Simulation summary

formula & space group & functional & formation energy [eV/atom] \\
\hline
W3O6(P2O7) & P21/m & r2SCAN+U & -2.3 \\
RaThSb2 & R-3m & r2SCAN+rVV10 & -1.2 \\
CaLa$_{14}$Mg & P4/mmm, no. 123 & r²SCAN & 0.0 \\
Rb$_{3}$OsO$_{4}$(OH)$_{2}$ & P2$_{1}$/m, no. 11 & r²SCAN & -1.5 \\
CuHfSnS$_{4}$ & Imma, no. 74 & r²SCAN & -1.0 \\
Cs$_{3}$EuF$_{7}$ & Cm, no. 8 & r²SCAN & -3.1 \\
NiPtP & P21/m & r²SCAN & -0.4 \\
InAlRuO6 & P-31c & r²SCAN & -1.8 \\